Computed values

Calculations on a Hf atom (bonded to 6 O at 2.04 to 2.37 Å and 1 N at 2.63 Å; 2.3 Å from the defect's centre; 2.7 Å into the monoclinic HfO2(010) from the electrode's outer plane) at an O vacancy (2.2 Å into the monoclinic HfO2(010) from the electrode's outer plane) in a stack of TiN(001)/m-HfO2(010)/TiN(001) stack with PBEsol ΔSCF on r2SCAN geometries (remark: atoms' shifts narrowly missed their lab check; one small model of the interface; the stack has a lower, rebuilt form; a final state screened by an electron from the metal, up to 1 eV under the poorly screened one; the oxide's binding energies are probably too high) yield a ΔBE (Hf 4f, Fermi-referenced solid minus vacuum-referenced HfF4 gas) of -8.26 eV.